| Crystal | Case | Functional | Remark | Adsorption energy before reaction (negative if bound) [eV] | Overall reaction energy, separated reactants to separated products [eV] | Reaction energy from the separated reactants to the adsorbed products, before desorption [eV] | ΔE_des of the gaseous product [eV] |
|---|---|---|---|---|---|---|---|
| amorphous SiO2 with 4.1 F per nm² | ligand transfer F* + HCOOH → HCOO* + HF, which hands HCOO to a top Si atom (originally bonded to 3 O and 1 F), 1.45 nm² cell | HSE06-D3(BJ)//r2SCAN+rVV10 | not checked against measurements; one patch of a glass that a learned potential made; the surface is metastable, as it has a lower form | -0.52 | 0.51 | 0.06 | 0.45 |